At the r2SCAN meta-GGA level, MnAu3Zn4 in I4/mmm shows an occupation n_3d per Mn atom of 5.7, a centre of gravity of the occupied Mn 3d states with respect to the Fermi energy of -3.57 eV, an occupation n_5d per Au atom of 9.8, a centre of gravity of the occupied Au 5d states with respect to the Fermi energy of -5.31 eV, an occupation n_3d per Zn atom of 10 and a centre of gravity of the occupied Zn 3d states with respect to the Fermi energy of -7.94 eV.
At the r2SCAN meta-GGA level, PdTeO4 in P21/c shows an occupation n_2p per O atom of 4.9 and an O 2p-band center vs. VBM (occupied states) of -4.31 eV.
According to r2SCAN+rVV10, Cs2Na2CeS4 in C2/m has an occupation n_5p per Cs atom of 6.0, a Cs 5p-band center vs. VBM (occupied states) of -7.81 eV, an occupation n_5d per Ce atom of 2.1, an occupation n_4f per Ce atom of 1.0, a Ce 4f-band center vs. VBM (occupied states) of -0.55 eV and an occupation n_3p per S atom of 5.0.
According to r2SCAN meta-GGA, La4AuGa in P21/m has an occupation n_5d per La atom of 2.3, a centre of gravity of the occupied La 5d states with respect to the Fermi energy of -1.33 eV, an occupation n_4f per La atom of 0.1, a centre of gravity of the occupied La 4f states with respect to the Fermi energy of -1.10 eV, an occupation n_5d per Au atom of 9.5 and a centre of gravity of the occupied Au 5d states with respect to the Fermi energy of -4.85 eV.
At the r2SCAN meta-GGA level, HfRh8Sb2 in Immm shows an occupation n_5p per Sb atom of 3.2 and a centre of gravity of the occupied Sb 5p states with respect to the Fermi energy of -4.65 eV.
According to r2SCAN meta-GGA, VPd12Bi3 in P4/mmm has an occupation n_6p per Bi atom of 3.0 and a centre of gravity of the occupied Bi 6p states with respect to the Fermi energy of -4.71 eV.
According to r2SCAN meta-GGA, Sr8GaSn2 in C2/m has an occupation n_4s per Ga atom of 1.7, a centre of gravity of the occupied Ga 4s states with respect to the Fermi energy of -5.72 eV, an occupation n_4p per Ga atom of 3.5, a centre of gravity of the occupied Ga 4p states with respect to the Fermi energy of -1.03 eV, an occupation n_5s per Sn atom of 1.7 and a centre of gravity of the occupied Sn 5s states with respect to the Fermi energy of -7.09 eV.
According to r2SCAN meta-GGA, Mg6Ag10Ga in P-31m has an occupation n_4d per Ag atom of 9.9, a centre of gravity of the occupied Ag 4d states with respect to the Fermi energy of -5.13 eV, an occupation n_4s per Ga atom of 1.7, a centre of gravity of the occupied Ga 4s states with respect to the Fermi energy of -5.91 eV, an occupation n_4p per Ga atom of 3.2 and a centre of gravity of the occupied Ga 4p states with respect to the Fermi energy of -2.36 eV.
At the r2SCAN meta-GGA level, RhZnAl3 in P21/c shows an occupation n_4d per Rh atom of 8.5, a centre of gravity of the occupied Rh 4d states with respect to the Fermi energy of -3.46 eV, an occupation n_3d per Zn atom of 9.9, a centre of gravity of the occupied Zn 3d states with respect to the Fermi energy of -8.20 eV, an occupation n_3p per Al atom of 2.4 and a centre of gravity of the occupied Al 3p states with respect to the Fermi energy of -4.37 eV.
At the r2SCAN meta-GGA level, Ba2Ir2Si2B in C2/m shows an occupation n_2p per B atom of 2.5 and a centre of gravity of the occupied B 2p states with respect to the Fermi energy of -3.45 eV.
At the r2SCAN meta-GGA level, La2YRh4Ge3 in P-4m2 shows an occupation n_5d per La atom of 2.0, a centre of gravity of the occupied La 5d states with respect to the Fermi energy of -2.49 eV, an occupation n_4f per La atom of 0.2, a centre of gravity of the occupied La 4f states with respect to the Fermi energy of -1.89 eV, an occupation n_4d per Y atom of 2.1 and a centre of gravity of the occupied Y 4d states with respect to the Fermi energy of -2.51 eV.
According to r2SCAN meta-GGA, Zr6NbAu in I4/mmm has an occupation n_4d per Zr atom of 3.1, a centre of gravity of the occupied Zr 4d states with respect to the Fermi energy of -1.30 eV, an occupation n_4d per Nb atom of 4.5, a centre of gravity of the occupied Nb 4d states with respect to the Fermi energy of -1.15 eV, an occupation n_5d per Au atom of 9.5 and a centre of gravity of the occupied Au 5d states with respect to the Fermi energy of -5.28 eV.
At the r2SCAN+rVV10 level, AuBrF2 in Pnna shows an occupation n_5d per Au atom of 8.9, an Au 5d-band center vs. VBM (occupied states) of -3.35 eV, an occupation n_4p per Br atom of 5.0, a Br 4p-band center vs. VBM (occupied states) of -2.55 eV, an occupation n_2p per F atom of 5.6 and a F 2p-band center vs. VBM (occupied states) of -2.47 eV.
According to r2SCAN meta-GGA, La4AlSn3 in Pmm2 has an occupation n_5s per Sn atom of 1.3, a centre of gravity of the occupied Sn 5s states with respect to the Fermi energy of -7.39 eV, an occupation n_5p per Sn atom of 2.8 and a centre of gravity of the occupied Sn 5p states with respect to the Fermi energy of -2.12 eV.
According to r2SCAN meta-GGA, Ba6Cu2N in P21/c has an occupation n_5p per Ba atom of 6.0, a centre of gravity of the occupied Ba 5p states with respect to the Fermi energy of -14.26 eV, an occupation n_3d per Cu atom of 9.9, a centre of gravity of the occupied Cu 3d states with respect to the Fermi energy of -2.65 eV, an occupation n_2p per N atom of 4.8 and a centre of gravity of the occupied N 2p states with respect to the Fermi energy of -2.07 eV.
At the r2SCAN meta-GGA level, LaMgCuSn2 in I-4m2 shows an occupation n_5s per Sn atom of 1.5, a centre of gravity of the occupied Sn 5s states with respect to the Fermi energy of -8.06 eV, an occupation n_5p per Sn atom of 3.4 and a centre of gravity of the occupied Sn 5p states with respect to the Fermi energy of -2.89 eV.